Simulation summary

Task: estimate the r2SCAN+U result for potassium thallium nickel fluoride (K3Tl3NiF8) (space group R-3m).
Answer: energy above hull 65 meV/atom, density 5.23 g/cm³ and formation energy with spin-orbit coupling -2.337 eV/atom

Task: estimate the DFT-r2SCAN result for ScPd3Sn intermetallic (space group Cmcm).
Answer: interband ε2 (3 eV) 11 and interband ε2 (5 eV) 8.6

Task: estimate the DFT-r2SCAN result for calcium titanium bismuth oxide (CaTi2Bi2O) (space group P4/mmm) (remark: elastically unstable).
Answer: density 7.07 g/cm³

Q: What does DFT-r2SCAN give for CaPdAu intermetallic (space group Imma)?
A: The bulk modulus is 101 GPa.

Task: estimate the r2SCAN+rVV10 result for KTlGa2Br8 (space group R-3).
Answer: electron density of states mass 0.85 m_e, effective density of conduction states at 300 K 2e+19 per cm³, distance to the next conduction band 0.35 eV, hole mass 9.5 m_e, hole density of states mass 15 m_e and effective density of valence states at 300 K 1.4e+21 per cm³

Task: estimate the r2SCAN+rVV10 result for TeSe (space group Cmcm).
Answer: permittivity at 633 nm (ε1) -36 and permittivity at 633 nm (ε2) 8.0

Task: estimate the DFT-r2SCAN result for Rh6In5Al intermetallic (space group Cmmm).
Answer: colour CIELAB (L*) 75, colour CIELAB (a*) 0.00, colour CIELAB (b*) 6 and colour CIELAB (C*) 6

Task: estimate the DFT-r2SCAN result for CaNiIr2Al4 intermetallic (space group R-3m).
Answer: states at Fermi level with spin-orbit coupling 0.42 per eV per atom and cohesive energy with spin-orbit coupling 4.96 eV/atom